* Au3ScO6 in P-1, triclinic: MACE-MPA-0+D3(BJ) (machine-learned potential) (remark: doubtful) compression modulus 94 GPa